Calculated properties

| formula | symmetry | system | functional | result |
|---|---|---|---|---|
| W2Mo2S7Se | P3m1 | -2% biaxial strain in the (0001) plane | PBE+D3(BJ) | hole effective mass (harmonic mean over directions) 1.023 m_0; E(ε) − E(0) 13.43 meV per atom; ⟨σ<sub>∥</sub>⟩ (tension positive) -6.139 GPa |
| In3GaPSb3 | Pmm2 | +3.6% uniaxial strain along [001], other dimensions held | PBE | mean nearest-neighbour (NN) spacing 2.755 angstrom; minimum distance from In to its nearest neighbors 2.684 angstrom; maximum first-shell In–neighbour separation r<sub>max</sub> 2.872 angstrom |
| Cr3Si-type Zr<sub>3</sub>Hg | - | - | vdW-DF | D(E) averaged from about 0.2 eV below to about 0.2 eV above E<sub>F</sub> 0.697 states/eV per atom |
| La2NiS4 | I4/mmm | - | HSE06 | magnetic moment 0.10 Bohr magnetons per atom |